DFT results

Q: What does HSE06 give for an As vacancy near the interface of Al2O3 on cation-terminated In0.5Ga0.5As(001) (7.9 Å into the In0.5Ga0.5As from interface 2, the lower cation-terminated (001) face of In0.5Ga0.5As against Al2O3, at a site bonded to 2 Ga + 2 In) (remark: one site in one model; one charge is only metastable; this method missed its lab check)?
A: The defect transition level above the valence band of In0.5Ga0.5As for charge +3 → +2, without lattice relaxation after the transition is 0.49 eV, the E_rel (q: +3 → +2, after the vertical transition) is 0.51 eV, the defect transition level above the valence band of In0.5Ga0.5As for charge +2 → +3, without lattice relaxation after the transition is -0.71 eV, the E_rel (q: +2 → +3, after the vertical transition) is 0.68 eV and the mass-weighted structural difference between the equilibrium geometries in charge states +3 and +2 is 9.7 amu^½ Å.